Simulation summary

HfZrO4 (HZO) in Pc, pair made of titanium substituting for hafnium and yttrium substituting for hafnium (Ti_{Hf}–Y_{Hf}), polar orthorhombic phase, Hf and Zr in alternate (001) planes, charge -1, atom: Y with 7 O at 2.15 to 2.36 Å, part of the defect by HSE06 ΔSCF on r2SCAN geometries (remark: such values missed their lab check, which had only other elements) -> Y 3d core-level shift with respect to Y_Hf in the -1 charge state 0.13 eV
AlN (aluminum nitride), pair made of boron substituting for aluminum and yttrium substituting for aluminum (B_{Al}–Y_{Al}), charge 0, atom: Y with 5 N at 2.15 to 2.68 Å, part of the defect by r2SCAN ΔSCF (remark: such values missed their lab check, which had only other elements) -> Y 3d core-level shift with respect to Y_Al in the 0 charge state 0.23 eV, Y 3d BE shift due to initial-state effects, relative to the Y-on-Al defect at q = 0 0.24 eV, core-hole screening contribution to the Y 3d binding-energy shift with respect to substitutional Y_Al with charge 0 -0.01 eV